Calculated properties

| Compound | Space group | System | Functional | Remark | Result |
|---|---|---|---|---|---|
| cubic perovskite BaNbO3 | Pm-3m | Y substituting for Ba, 1 in 8 | r2SCAN+D3(BJ)-ATM+SOC | doubtful: it includes the strain energy of another functional's geometry | substitutional energy 1.8 eV |
| Zr₃Hf₂TiGe₂P | Amm2, #38 | - | optB86b-vdW | - | density of states N(E) averaged over approximately EF ± 0.4 eV 0.451 states/eV per atom |
| EuNiSi₂ | Cmcm, #63 | (0 0 1)-oriented surface, 8.0 Å slab | optB86b-vdW+U | not the ground state | density of states N(E) averaged over approximately EF ± 0.2 eV 0.585 states/eV per atom; spin polarization near EF -0.78 %; largest local magnetic moment (spin contribution) 6.728 μB |
| BaCoO2 | P3121 | (10-10) surface, 11.5 Å film | GAM | - | density of states N(E) averaged over approximately EF ± 0.2 eV 0.694 states/eV per atom; spin polarization near EF -100 %; largest local magnetic moment (spin contribution) 2.445 μB |